Formula & Symmetry & System & Method & Calculated band gap [eV] & experiment \\
\hline
CdAsI & P2$_1$/m, no. 11 & -1.5% biaxial strain in the (001) plane & HSE06+D3(BJ) & 0.00 & - \\
Sc2Ag & I4/mmm & on the lattice of Ti2Ag & GGA-PBEsol & 0.00 & - \\
Al$_4$Te$_4$BrClI$_2$ & P1, no. 1 & - & B3LYP & 3.11 & - \\
L1₂-ordered Pt$_3$Ag & - & +0.75% uniaxial strain along [111] & HSE & 0.00 & - \\
Sr$_2$PtCd & R3m, no. 160 & - & HSE & 0.00 & - \\
Th3P4-type La$_3$Te$_4$ & - & - & HSE & 0.00 & - \\
Na$_2$Sb$_2$SeS$_3$ & Pm, no. 6 & - & HSE12 & 1.73 & - \\
Ti$_3$Co$_2$Cu & P4/mmm, no. 123 & - & HSEsol & 0.00 & - \\
CO$_2$ & P4$_2$/mnm, no. 136 & at 0.5 GPa & LDA & 6.42 & - \\
C$_{26}$H$_{26}$Br$_2$N$_2$Se$_3$ & P$\bar{1}$, no. 2 & - & LDA & 0.83 & - \\
YMn3Ga9 & C2/m & lattice parameters set to YMn3Al9 values & HSE & 0.00 & - \\
Pb$_2$ZrTiO$_6$ & Pmm2, no. 25 & +0.75% biaxial strain in the (001) plane & GGA-PBEsol & 2.27 & - \\
ordered Mg$_{0.5}$Hg$_{0.5}$S & P2$_1$/m, no. 11 & - & HSEsol & 2.11 & - \\
HgSnSeTe & P6$_3$mc, no. 186 & - & vdW-DF & 0.42 & - \\
SrIn2O4 & R-3m & - & HSE & 2.26 & SrIn2O4 (tunnel structure, Pnma): band gap 3.6 eV \\
FeCu2Ga & P4/mmm & on the lattice of FeNi2Ga & LDA & 0.00 & - \\